Simulation summary

RPBE//rev-vdW-DF2 predicts that the reaction Ir(CH2CHCHCH2)(Cp)* → Ir(CH2CHCCH2)(Cp)* + H* on Ir(111) precovered with 7.4 O per nm² (1.61 nm² cell) has an energy of the transition state less that on the clean surface, both relative to the gas of 0.34 eV. PBEsol on HSE06 geometries predicts that Ga on Hf's site next to Sc on Hf's site in HfZrO4 (Pc) (polar orthorhombic phase, Hf and Zr in alternate (001) planes, charge -1, spin 1/2, about C1 symmetry, nucleus: Ga with 6 O at 1.98 to 2.06 Å, part of the defect, 2.0 Å from the atom with the most spin) (remark: this charge is never the stable one; the isotropic part lacks core polarization) has an isotropic ⁶⁹Ga hyperfine coupling a of -86.7 MHz and an axial ⁶⁹Ga hyperfine coupling b (A∥ = a + 2b) of 0.72 MHz. r2SCAN-D4//rev-vdW-DF2 predicts that solid Mg(thf)(C5H5)2 (molecular crystal, space group C2/c, 2 formula units per primitive cell) (remark: the same calculation in rev-vdW-DF2 missed its lab check on differences between like compounds; melting and decomposition are ignored; this method overstates metal-organics' vapor pressures, on average over tenfold; a very soft mode may overstate the entropy and pressure) has a log10 of the vapor pressure in Pa (25 °C) of -1.9, a log10 of the vapor pressure in Pa (75 °C) of 1.0, a log10 of the vapor pressure in Pa (125 °C) of 3.2, a log10 of the vapor pressure in Pa (175 °C) of 4.9 and a sublimation temperature at a vapor pressure of 1 Torr of 371 K. rev-vdW-DF2 predicts that the reaction Al(C2H5)3* → Al(C2H5)2* + C2H5* on Al/Ni-terminated NiAl(110) precovered with 3.0 (EtCp) per nm² (1.64 nm² cell) (remark: this method missed its lab check on clean surfaces' barriers; it may split as it lands) has an activation barrier from the adsorbed reactant of 1.56 eV. RPBE ΔSCF on r2SCAN+rVV10 geometries gives a surface Pt atom (bonded to 9 Pt, and to C of the adsorbate; 0.2 Å above the adsorbate-free surface's top heavy atom; Pt-Pt 2.77 to 2.91 Å, Pt-adsorbate C 1.84 Å) beside reacted Mo(CO)6 (split into C5MoO5 (on Pt) and CO (on Pt)) on bare Pt(111) (coverage 0.94 per nm²) (remark: its lab check passed, but had no case like this; other products may be lower) a core-level Pt 4f7/2 binding energy (from the Fermi level, calibrated to one measured line) of 72.22 eV and a core-level Pt 4f7/2 binding-energy shift (relative to the substrate's own line) of 1.16 eV. PBEsol (partly with r2SCAN force constants) + T-matrix gives Al incorporated on the Ga sublattice in β-Ga2O3 (tetrahedral Ga site, neutral) (remark: not checked against measurements) a lowest resonant phonon-scattering frequency (sharp or broad, from the scattering phase shifts) of 5.1 THz. rev-vdW-DF2//r2SCAN+rVV10 gives the ligand transfer Cl* + BBr3 → Br* + BClBr2, which hands Br to a top Ni atom (originally bonded to 5 Cl) on NiCl2 (10-14) surface (1.44 nm² cell) (remark: not checked against measurements) an adsorption energy before reaction (negative if bound) of -0.81 eV, a reaction energy (from the separated reactants to the separated products) of -0.27 eV, a reaction energy (from the separated reactants to the adsorbed products, before desorption) of -0.66 eV and a desorption energy of the gaseous product of 0.39 eV. HSE06-D3(BJ)//r2SCAN+rVV10 with a ωB97M-V cluster correction gives the reaction N-Zr(NMe2)3* + NH3 + NH3 → N-Zr(NH2)(NMe2)2* + HNMe2 + NH3 (co-reactant's ligand exchange; following N-H* + Zr(NMe2)4 → N-Zr(NMe2)3* + HNMe2; the grafted Zr is bonded to one NH and one NH2 of the surface) on β-phase Si3N4(0001) at coverages of 6.0 NH2 nm⁻² and 6.0 NH nm⁻² (1.50 nm² cell) (remark: not checked against measurements; includes a rearrangement of the surface) a co-adsorption energy of both molecules before reaction (negative if bound) of -0.94 eV. DFT (r2SCAN) predicts that an O atom (bonded to 1 In and 2 Ga; 3.90 Å from the defect) at an O vacancy (charge 0; the missing O was bonded to 3 In; nearest metals In at 1.8 Å, In at 2.0 Å, In at 2.5 Å, Zn at 3.4 Å and Ga at 3.5 Å) in amorphous multicomponent oxide with In, Ga and Zn cations in a mole ratio of 2:3:1 (remark: such values missed their lab check; a learned potential made the glass) has a quadrupole coupling C_Q of ¹⁷O of 4.16 MHz and a field-gradient asymmetry η of 0.72. optB88-vdW//rev-vdW-DF2 gives the reaction Al(CH3)3I* + Cu* → Al(CH3)2I* + Cu(CH3)* on Cu(111) (remark: this method puts whole depositions too far uphill; an adsorbate has partly split) a reaction energy (each species adsorbed separately) of -0.41 eV. DFT (r2SCAN) gives Be on C's site next to a vacancy of C in C (Fd-3m) (net spin 0 μB at charge 0 and 1 μB at charge -1) (remark: such values missed their lab check) an emission width at 0 K (hole capture at charge -1) of 0.19 eV. rev-vdW-DF2 gives the band of the torsion of OH bonded to Si (mixed with the bend of OH bonded to Si; the higher in wavenumber of 2 such; one mode per cell) at the reacting site after the step Hf-O-H* + SiH(NMe2)3 → Hf-O-SiH(NMe2)2* + HNMe2 (earlier: HfCl4 binds at O-H and loses Cl as HCl, then H2O replaces the grafted group's Cl with OH, releasing HCl (three times)) on α-cristobalite SiO2(101) with 4.9 single silanols per nm² (1.6 nm² cell) (remark: not checked against measurements; the product may have lower forms) an infrared intensity (per cell, field normal to the surface) of 29 km/mol. DFT (r2SCAN) predicts that an In atom (bonded to 6 O; 2.76 Å from the defect) at interstitial H (charge -1; as a hydroxyl; nearest metals In at 2.1 Å, In at 2.4 Å, In at 2.4 Å, In at 2.7 Å and In at 2.8 Å) in amorphous In-Ga-O with In:Ga = 2:1 (remark: not checked against measurements; a learned potential made the glass; the structure isn't a minimum in HSE06; it may ionize in a larger cell; metals trap two of the electrons, and in HSE06 such forms are almost never as stable as charge +1; without the cell's charged background, about 0.2 eV higher per unit of positive charge; with the core hole its sign may differ) has an initial-state In 1s binding-energy shift (relative to its element's mean in the defect-free film) of -0.08 eV and an initial-state In 1s binding-energy shift (relative to the same atom without the defect) of 0.04 eV. HISS gives a near-interface Si vacancy in Si3N4/Si(111) (4.6 Å into the Si from interface 1, at a site bonded to 4 Si) (remark: one site in one model; one charge is only metastable; a nearby site is lower; a lower state of another sort isn't counted; the same calculation in HSE06 missed its lab check) a transition level above valence band of Si (+2/+1) of -0.23 eV. RPBE on r2SCAN geometries predicts that a recoiling Sb atom in GaSb (F-43m) (bonded to 4 Ga, 144-atom cell at 0 K, kicked about 3° off [110], 33° from pointing at a bonded neighbour, on a line that passes 0.2 Å from the Sb atom 4.3 Å ahead, one trajectory after a recoil of 15.7 eV) (remark: not checked against measurements) has an energy stored in the relaxed damage of 2.81 eV. hybrid DFT (HSE06) predicts that an O-on-N antisite defect in N2OSi2 (Cmc2_1) (net spin 0 μB at charge -1 and 1 μB at charge -2, in a metastable form at charge -1) (remark: one charge is never the lowest (negative U); from an extrapolated curve; such values missed their lab check) has a relaxation energy (charge -2, from the geometry of charge -1) of 2.07 eV and a Huang Rhys factor (charge -2, from the geometry of charge -1) of 59. HSE06 on r2SCAN geometries predicts that an O atom (bonded to 3 In and 1 Zn; 2.88 Å from the defect) at an O vacancy holding one H (charge +1; as H on metal; the missing O was bonded to 1 In and 2 Zn; nearest metals Zn at 1.8 Å, Zn at 1.9 Å, In at 2.0 Å, In at 3.2 Å and In at 3.7 Å) in amorphous In-Zn-O with In:Zn = 5:1 (remark: such values missed their lab check; a learned potential made the glass) has a quadrupole coupling C_Q of ¹⁷O of -1.94 MHz. HSE06 (relaxed in HSE06) + transition-state theory with r2SCAN prefactors gives interstitial H in amorphous In-Ga-Zn oxide (In:Ga:Zn = 3:1:1) (mean over sites) (remark: a learned potential made the glass; not checked against measurements; in r2SCAN it would probably ionise first at some sites; leaves out hops that are too fast for the theory, which lowers the mean) a log10 of the lowest-barrier hop's rate per second (charge -1, H moves among the metals, at 250 °C) of 5.7 and a log10 of the lowest-barrier hop's rate per second (charge -1, H moves among the metals, at 400 °C) of 7.3. r2SCAN+rVV10 with PBEsol's Born charges and ε∞ gives Mg/Sb co-substituted anatase TiO2 with 2 Mg and 4 Sb on the Ti sublattice per 12 f.u. (lowest arrangement found, stress-free, space group P-1, the ideal anatase cell's axes a ≤ b, single domain at 0 K and fixed strain) (remark: this method missed its lab check) a lowest principal static permittivity of 13.4, a middle principal static permittivity of 19.8 and a highest principal static permittivity of 31.2. HSE06 + one-dimensional multiphonon theory gives a pair made of Li incorporated on the Zn sublattice and F at an interstitial site in GaInO4Zn (P2/m) (with its cations ordered, net spin 1 μB at charge -1 and 0 μB at charge -2) (remark: the pair isn't bound at some charges; from an extrapolated curve; near or past the s-wave limit, so it only shows fast capture; depends on where the coupling is taken; such values missed their lab check badly, and real capture can be far faster) a direct multiphonon capture cross-section at 300 K (hole capture at charge -2) of 4.1e-13 cm², a direct multiphonon capture cross-section at 150 K (hole capture at charge -2) of 5.1e-13 cm², a direct multiphonon capture cross-section at 450 K (hole capture at charge -2) of 4.3e-13 cm², a direct multiphonon capture coefficient at 300 K (hole capture at charge -2) of 3.3e-06 cm³/s and an activation energy of the capture cross-section near 300 K (hole capture at charge -2) of 0.00 eV. PBEsol on HSE06 geometries gives F on O's site next to La on Hf's site in HfO2 (Pca21) (charge -1, spin 1/2, on the O site with 3 Hf at a mean 2.10 Å, about C1 symmetry, nucleus: La with 7 O at 2.20 to 2.77 Å and 1 F at 2.47 Å, part of the defect, 3.82 Å from the atom with the most spin) (remark: hardly checked against measurements for such a metal; this charge is never the stable one; the electron may be partly the host's own; the isotropic part lacks core polarization) an isotropic ¹³⁹La hyperfine coupling a of 3.33 MHz and an axial ¹³⁹La hyperfine coupling b (A∥ = a + 2b) of 0.92 MHz. BEEF-vdW on rescaled rev-vdW-DF2 geometries gives ruthenium replacing one aluminum atom 2.1 Å beneath the RuAl(110) surface terminated by aluminum and ruthenium (remark: the same calculation in rev-vdW-DF2 missed its lab check on pure metals; magnetic, but relaxed without spin; reference state: magnetic, but relaxed without spin) a segregation energy (from the like site 4.2 Å deep, negative if this site is favored) of 0.01 eV. HSE06 on r2SCAN geometries predicts that an extra Ir atom in amorphous Nb2O5 (charge +3, mean over cells) (remark: not checked against measurements; a learned potential made the glass; a lower path may be missing; a saddle is unconfirmed; the glass settles at the lowest site, which raises the barrier) has a barrier to migrate 10 Å from its lowest site of 3.17 eV. transition-state theory with Eckart tunneling on ωB97M-V//ωB97X-D3(BJ) predicts that the gas-phase ligand exchange TiCpCl3 + SiH3N(CH3)2 → Ti(N(CH3)2)CpCl2 + SiH3Cl (remark: not checked against measurements) has a log10 of the reaction probability per collision (100 °C, high-pressure limit) of -16.2, a log10 of the reaction probability per collision (200 °C, high-pressure limit) of -14.4, a log10 of the reaction probability per collision (300 °C, high-pressure limit) of -13.3 and a log10 of the reaction probability per collision (400 °C, high-pressure limit) of -12.4. DD-r2SCAN predicts that a pair made of C incorporated on the N sublattice and C incorporated on the N sublattice in w-AlN (in its lowest form at each charge) (remark: not checked against measurements) has a lowest principal value of the elastic dipole (positive if it expands the crystal) (charge -1, Fermi level at the valence band top) of -0.2 eV, a middle principal value of the elastic dipole (positive if it expands the crystal) (charge -1, Fermi level at the valence band top) of 17.2 eV and a highest principal value of the elastic dipole (positive if it expands the crystal) (charge -1, Fermi level at the valence band top) of 17.2 eV. PBEsol ΔSCF on r2SCAN+rVV10 geometries gives a surface O atom (bonded to H and 2 La; accepting an H bond from O; level with the adsorbate-free surface's top heavy atom) beside the adsorbed product of the step O-H* + O-AlEt2* → (O)2AlEt* + C2H6 (earlier: AlEt3 monomer binds at O-H and loses Et as C2H6) on hydroxylated hexagonal La2O3(0001), with 10.0 OH per nm² (coverage 0.83 per nm²) (remark: its lab check passed, but had no case like this; one of several forms of this termination; the surface is metastable, as it has a lower form; the product may have lower forms; a little less sure, as it converged slowly) a core-level O 1s binding energy (from the vacuum level of the adsorbate-free surface, calibrated to one measured line) of 534.32 eV. r2SCAN+rVV10 predicts that antipolar orthorhombic (Pbca) HfO2 doped with 6.25 cat.% Y, charge-compensated by oxygen vacancies on 1.56% of the O sites (clamped to the polar phase's (111) plane at -3% biaxial strain, in its own lowest orientation, one quasi-random Hf30Y2O63 cell) has an effective coordination number of Y of 6.8, a mean bond length of Y of 2.255 Å, an effective coordination number of Hf of 6.6, a mean bond length of Hf of 2.106 Å, an effective coordination number of O of 3.4 and a mean bond length of O of 2.111 Å. r2SCAN on r2SCAN+rVV10 geometries gives one Xe atom in amorphous GeSe2 (at one cell's lowest site, centred 3.58 Å from the nearest atom of the undisturbed glass, closest contact Xe to Se 3.75 Å) (remark: not checked against measurements; a learned potential made the glass) a solution energy (from the free gas, negative if bound) of 0.03 eV. ωB97M-V//ωB97X-D3(BJ) gives the reactant complex (RC) for TaI5 + CH3CH(CH3)OH → Ta(CH3CH(CH3)O)I4 + HI (protolysis, gas phase) (singlet) (remark: not checked against measurements) an enthalpy at 298 K relative to the separated reactants of -91.3 kJ/mol. DFT (r2SCAN) gives Nb impurity in Pd2Si (P-62m) (rich limits set by the pure elements or spontaneous vacancies, ignoring other compounds) (remark: not checked against measurements; a lower, disordered structure isn't counted; this route is in doubt) an equilibrium activation energy of diffusion as an interstitial, from its most stable site (Pd-rich) of 3.71 eV and an equilibrium activation energy of diffusion as an interstitial, from its most stable site (Si-rich) of 3.81 eV. LAK + Landauer transport predicts that H segregated to the Σ3 (112)[1-10] coherent twin STGB in body-centred cubic W (interstitial, 8.13 solute atoms per nm²) (remark: the same calculation in r2SCAN missed its lab check on pure metals' clean boundaries; may not be converged) has a specific resistance added to the clean boundary's of 0.030 fΩ m², a specific resistance of 1.13 fΩ m², a mean electron reflection probability of 45.3 % and a Landauer conductance per area of 0.4001 ×10¹⁵ S/m². r2SCAN+rVV10 gives S2Sn (P-3m1) (1T polytype, in tension along [2-1-10], other stresses relaxed) (remark: past the first instability in r2SCAN+rVV10) a transverse strain (perpendicular to the load and to [01-10], at 17.5% tensile strain) of -6.6 %, a transverse strain (perpendicular to the load and to [01-10], at 20% tensile strain) of -7.5 %, a transverse strain (perpendicular to the load and to [01-10], at 22.5% tensile strain) of -8.5 %, a transverse strain (perpendicular to the load and to [01-10], at 25% tensile strain) of -9.6 %, a transverse strain (perpendicular to the load and to [01-10], at 27.5% tensile strain) of -10.6 % and a transverse strain (perpendicular to the load and to [01-10], at 30% tensile strain) of -11.6 %.